First-principles data

We ran r²SCAN + T-matrix and Boltzmann transport on the point defect H_i in alpha-Ga2O3 (#167) (charge +1, no free-carrier scattering, 1e20 defects/cm³, averaged over directions) (remark: this method missed its lab check on dopants that give free carriers; the defect's scattering is probably a little low) and found that its lattice thermal conductivity suppression (1 − κL/κL,0) at 300 K is 6.1 % and its Δ(1/κ) at 300 K is 4.0 m K/kW. When the point defect F_P in ZB InP (neutral, F relaxed off the site, like an interstitial beside a vacancy, 1e20 defects/cm³) is calculated with PBEsol (partly with r²SCAN force constants) + T-matrix and Boltzmann transport (remark: the same calculation in r2SCAN missed its lab check; rough, as an atom is too loosely held to be harmonic), the lattice thermal conductivity suppression (1 − κL/κL,0) at 300 K is 76 % and the Δ(1/κ) at 300 K is 61 m K/kW. We ran PBEsol (partly with r²SCAN force constants) + T-matrix and Boltzmann transport on the point defect Si_i in c-BN (neutral, 1e20 defects/cm³) (remark: the same calculation in r2SCAN missed its lab check; from a small supercell, whose images affect the defect strongly) and found that its lattice thermal conductivity suppression (1 − κL/κL,0) at 300 K is 73 % and its Δ(1/κ) at 300 K is 3.2 m K/kW. We ran PBEsol (partly with r²SCAN force constants) + T-matrix and Boltzmann transport on the point defect Li_Hf in monoclinic HfO2 (#14) (charge -3, no free-carrier scattering, 1e20 defects/cm³, averaged over directions) (remark: the same calculation in r2SCAN missed its lab check on dopants that give free carriers; the defect's scattering is probably a little low; the host's anharmonic force constants fit less well than usual; rough, as an atom is too loosely held to be harmonic) and found that its lattice thermal conductivity suppression (1 − κL/κL,0) at 300 K is 30 % and its Δ(1/κ) at 300 K is 32 m K/kW. We ran HSE06 (partly with r²SCAN force constants) + T-matrix and Boltzmann transport on the point defect Ca_Si in 4H-SiC (4H polytype, quasi-cubic (k) Si site, charge -2, no free-carrier scattering, 1e20 defects/cm³, averaged over directions) (remark: the same calculation in r2SCAN missed its lab check on dopants that give free carriers; the defect's scattering is probably a little low; from a small supercell, whose images affect the defect strongly) and found that its lattice thermal conductivity suppression (1 − κL/κL,0) at 300 K is 59 % and its Δ(1/κ) at 300 K is 3.1 m K/kW. We ran PBEsol (partly with r²SCAN force constants) + T-matrix and Boltzmann transport on Cl on P's site in zinc-blende AlP (F-43m) (charge +2, no free-carrier scattering, 1e20 defects/cm³) (remark: the same calculation in r2SCAN missed its lab check on dopants that give free carriers; the defect's scattering is probably a little low) and found that its lattice thermal conductivity suppression (1 − κL/κL,0) at 300 K is 47 % and its Δ(1/κ) at 300 K is 11 m K/kW. We ran PBEsol (partly with r²SCAN force constants) + T-matrix and Boltzmann transport on interstitial Ni in zinc-blende BP (F-43m) (neutral, 1e20 defects/cm³) (remark: the same calculation in r2SCAN missed its lab check) and found that its lattice thermal conductivity suppression (1 − κL/κL,0) at 300 K is 58 % and its Δ(1/κ) at 300 K is 2.8 m K/kW. When the point defect O_As in zinc-blende InAs (#216) (charge +1, no free-carrier scattering, 1e20 defects/cm³) is calculated with r²SCAN + T-matrix and Boltzmann transport (remark: this method missed its lab check on dopants that give free carriers; the defect's scattering is probably a little low; the host's gap nearly or wholly closes in this functional; rough, as an atom is too loosely held to be harmonic), the lattice thermal conductivity suppression (1 − κL/κL,0) at 300 K is 67 % and the Δ(1/κ) at 300 K is 82 m K/kW. We ran HSE06 (partly with r²SCAN force constants) + T-matrix and Boltzmann transport on the point defect Se_Si in diamond cubic Si (#227) (charge +2, no free-carrier scattering, 1e20 defects/cm³) (remark: the same calculation in r2SCAN missed its lab check on dopants that give free carriers; from a small supercell, whose images affect the defect strongly) and found that its lattice thermal conductivity suppression (1 − κL/κL,0) at 300 K is 46 % and its Δ(1/κ) at 300 K is 4.9 m K/kW. When the point defect La_Ge in zinc-blende Ge0.5Si0.5 (ordered model, charge -1, La relaxed off the site, like an interstitial beside a vacancy, no free-carrier scattering, 1e20 defects/cm³) is calculated with HSE06 (partly with r²SCAN force constants) + T-matrix and Boltzmann transport (remark: the same calculation in r2SCAN missed its lab check on dopants that give free carriers; from a small supercell, whose images affect the defect strongly; the real, disordered material conducts heat much less well; rough, as an atom is too loosely held to be harmonic), the lattice thermal conductivity suppression (1 − κL/κL,0) at 300 K is 83 % and the Δ(1/κ) at 300 K is 37 m K/kW. When the point defect H_O in bixbyite In2O3 (charge +1, no free-carrier scattering, 1e20 defects/cm³) is calculated with r²SCAN + T-matrix and Boltzmann transport (remark: this method missed its lab check on dopants that give free carriers; the defect's scattering is probably a little low; rough, as an atom is too loosely held to be harmonic), the lattice thermal conductivity suppression (1 − κL/κL,0) at 300 K is 25 % and the Δ(1/κ) at 300 K is 24 m K/kW. When the point defect O_N in wurtzite AlN (#186) (charge +1, no free-carrier scattering, 1e20 defects/cm³, averaged over directions) is calculated with r²SCAN + T-matrix and Boltzmann transport (remark: this method missed its lab check on dopants that give free carriers; the defect's scattering is probably a little low), the lattice thermal conductivity suppression (1 − κL/κL,0) at 300 K is 13 % and the Δ(1/κ) at 300 K is 0.45 m K/kW.